crystal; space group; system; method; total energy with respect to the P63mc structure [meV per atom]
tetragonal AgI; P4/nmm; -; PBE+D3(BJ); 1.02
trigonal SiC; P3m1; -; PBE; 0.96
wurtzite SnC; -; started as wurtzite; r2SCAN+rVV10; -1.32
15R-ZnS; -; -; WC; 0.36